Simulation summary

At the r2SCAN+rVV10 level, monoclinic BaSrPt intermetallic (space group C2/m) shows a second-order elastic constant C11 of 23.3 GPa, a second-order elastic constant C12 of 14.0 GPa, a second-order elastic constant C13 of 13.0 GPa, a second-order elastic constant C22 of 39.6 GPa, a second-order elastic constant C23 of 9.2 GPa and a second-order elastic constant C33 of 35.1 GPa.

According to r2SCAN, monoclinic rhenium silicide Re4Si7 (space group Cm) has a second-order elastic constant C11 of 438 GPa, a second-order elastic constant C12 of 116 GPa, a second-order elastic constant C13 of 124 GPa, a second-order elastic constant C22 of 441 GPa, a second-order elastic constant C23 of 124 GPa and a second-order elastic constant C33 of 567 GPa.

According to r2SCAN+U, barbosalite (Fe3(PO4)2(OH)2) has a second-order elastic constant C11 of 158 GPa, a second-order elastic constant C12 of 98.0 GPa, a second-order elastic constant C13 of 59.3 GPa, a second-order elastic constant C22 of 162 GPa, a second-order elastic constant C23 of 75.4 GPa and a second-order elastic constant C33 of 150 GPa.

According to r2SCAN, ScMg5In2 (space group Amm2) has a second-order elastic constant C11 of 92.2 GPa, a second-order elastic constant C12 of 25.6 GPa, a second-order elastic constant C13 of 33.9 GPa, a second-order elastic constant C22 of 99.0 GPa, a second-order elastic constant C23 of 29.1 GPa and a second-order elastic constant C33 of 81.3 GPa.

According to r2SCAN, orthorhombic TiPd2Au intermetallic (space group Pmmn) has a second-order elastic constant C11 of 293 GPa, a second-order elastic constant C12 of 111 GPa, a second-order elastic constant C13 of 141 GPa, a second-order elastic constant C22 of 317 GPa, a second-order elastic constant C23 of 132 GPa and a second-order elastic constant C33 of 293 GPa.

According to r2SCAN+rVV10, orthorhombic Ba3As2O (space group Pbam) has a second-order elastic constant C11 of 65.4 GPa, a second-order elastic constant C12 of 19.6 GPa, a second-order elastic constant C13 of 32.3 GPa, a second-order elastic constant C22 of 56.6 GPa, a second-order elastic constant C23 of 31.7 GPa and a second-order elastic constant C33 of 90.1 GPa.

At the r2SCAN+rVV10 level, Ba4AsPO (space group Cmcm) shows a second-order elastic constant C44 of 18.0 GPa, a second-order elastic constant C55 of 36.1 GPa and a second-order elastic constant C66 of 18.8 GPa.

According to r2SCAN, SrIr4P3 (space group P4/mmm) has a second-order elastic constant C11 of 313 GPa, a second-order elastic constant C12 of 173 GPa, a second-order elastic constant C13 of 75.4 GPa, a second-order elastic constant C33 of 145 GPa, a second-order elastic constant C44 of 32.1 GPa and a second-order elastic constant C66 of 172 GPa.

At the r2SCAN+rVV10 level, tetragonal La5Sn2NTe (space group P4/mmm) shows a second-order elastic constant C11 of 109 GPa, a second-order elastic constant C12 of 30.8 GPa, a second-order elastic constant C13 of 44.6 GPa, a second-order elastic constant C33 of 97.2 GPa, a second-order elastic constant C44 of 17.2 GPa and a second-order elastic constant C66 of 40.7 GPa.

According to r2SCAN+U, monoclinic CaCrO(PO4) (space group C2/c) has a second-order elastic constant C46 of 30.9 GPa.

At the r2SCAN level, tetragonal tantalum tin silicide Ta5Sn2Si (space group I4/mcm) shows a second-order elastic constant C11 of 343 GPa, a second-order elastic constant C12 of 135 GPa, a second-order elastic constant C13 of 104 GPa, a second-order elastic constant C33 of 355 GPa, a second-order elastic constant C44 of 76.0 GPa and a second-order elastic constant C66 of 111 GPa.

At the r2SCAN level, Co5Si (space group C2/m) shows a second-order elastic constant C44 of 157 GPa, a second-order elastic constant C55 of 119 GPa, a second-order elastic constant C66 of 162 GPa, a second-order elastic constant C15 of -49.8 GPa, a second-order elastic constant C25 of -1.5 GPa and a second-order elastic constant C35 of 48.1 GPa.

At the r2SCAN level, orthorhombic CrFe5Al6 intermetallic (space group Cmmm) shows a second-order elastic constant C11 of 176 GPa, a second-order elastic constant C12 of 121 GPa, a second-order elastic constant C13 of 109 GPa, a second-order elastic constant C22 of 179 GPa, a second-order elastic constant C23 of 95.4 GPa and a second-order elastic constant C33 of 120 GPa.

According to r2SCAN, HfAu4 (space group Pnma) has a second-order elastic constant C11 of 248 GPa, a second-order elastic constant C12 of 116 GPa, a second-order elastic constant C13 of 134 GPa, a second-order elastic constant C22 of 246 GPa, a second-order elastic constant C23 of 105 GPa and a second-order elastic constant C33 of 270 GPa.

At the r2SCAN level, La2AuGe (space group P21/m) shows a second-order elastic constant C46 of 4.8 GPa.

At the r2SCAN level, orthorhombic BaSrSn intermetallic (space group Pnma) shows a second-order elastic constant C11 of 39.4 GPa, a second-order elastic constant C12 of 15.3 GPa, a second-order elastic constant C13 of 15.9 GPa, a second-order elastic constant C22 of 48.0 GPa, a second-order elastic constant C23 of 20.3 GPa and a second-order elastic constant C33 of 44.8 GPa.

At the r2SCAN+U level, monoclinic barium strontium cobalt fluoride BaSr2CoF8 (space group P2/m) shows a second-order elastic constant C44 of 22.7 GPa, a second-order elastic constant C55 of 28.0 GPa, a second-order elastic constant C66 of 31.0 GPa, a second-order elastic constant C15 of -0.8 GPa, a second-order elastic constant C25 of 4.4 GPa and a second-order elastic constant C35 of -3.1 GPa.

According to r2SCAN, monoclinic InGa4Al intermetallic (space group C2/m) (remark: elastically unstable) has a second-order elastic constant C11 of 95.0 GPa, a second-order elastic constant C12 of 42.9 GPa, a second-order elastic constant C13 of 27.5 GPa, a second-order elastic constant C22 of 81.0 GPa, a second-order elastic constant C23 of 48.2 GPa and a second-order elastic constant C33 of 56.0 GPa.

According to r2SCAN, FeU2S5 (space group C2/c) has a second-order elastic constant C44 of 46.6 GPa, a second-order elastic constant C55 of 53.8 GPa, a second-order elastic constant C66 of 39.3 GPa, a second-order elastic constant C15 of 2.6 GPa, a second-order elastic constant C25 of -2.0 GPa and a second-order elastic constant C35 of 3.0 GPa.

According to r2SCAN+rVV10, monoclinic C5H7ClNO4PZn (space group P2_1/c) has a second-order elastic constant C11 of 34.9 GPa, a second-order elastic constant C12 of 18.0 GPa, a second-order elastic constant C13 of 16.2 GPa, a second-order elastic constant C22 of 34.4 GPa, a second-order elastic constant C23 of 23.7 GPa and a second-order elastic constant C33 of 34.4 GPa.

At the r2SCAN level, monoclinic ordered Ba0.5Sr1.5Ag (space group C2/m) shows a second-order elastic constant C46 of -2.5 GPa.

At the r2SCAN+U level, triclinic Ca2NiTe4O10Cl2 (space group P-1) shows a second-order elastic constant C11 of 110 GPa, a second-order elastic constant C12 of 35.8 GPa, a second-order elastic constant C13 of 39.5 GPa, a second-order elastic constant C22 of 87.3 GPa, a second-order elastic constant C23 of 30.4 GPa and a second-order elastic constant C33 of 62.7 GPa.

According to r2SCAN+rVV10, PbZrO3 (space group R-3) has a second-order elastic constant C11 of 178 GPa, a second-order elastic constant C12 of 81.4 GPa, a second-order elastic constant C13 of 34.7 GPa, a second-order elastic constant C33 of 26.9 GPa, a second-order elastic constant C44 of 24.5 GPa and a second-order elastic constant C14 of 6.6 GPa.

At the r2SCAN level, tetragonal NbW6Mo intermetallic (space group P4/mmm) shows a second-order elastic constant C11 of 476 GPa, a second-order elastic constant C12 of 222 GPa, a second-order elastic constant C13 of 186 GPa, a second-order elastic constant C33 of 511 GPa, a second-order elastic constant C44 of 128 GPa and a second-order elastic constant C66 of 166 GPa.